Simulation summary

Task: estimate the r2SCAN result for LaAgCu$_{2}$F$_{8}$ [I$\bar{4}$].
Answer: shear modulus G 18.8 GPa, Young modulus 50.5 GPa, Poisson's ratio (μ) 0.34, density 5.29 g/cm3, bulk modulus B 37.9 GPa and A$_{U}$ 3.2

Q: What does r2SCAN give for RhIrCuGe [F$\bar{4}$3m]?
A: The ⟨q$_{Bader}$⟩(Rh) is -0.29 e, the ⟨q$_{Bader}$⟩(Ir) is -0.67 e, the ⟨q$_{Bader}$⟩(Cu) is 0.32 e and the ⟨q$_{Bader}$⟩(Ge) is 0.64 e.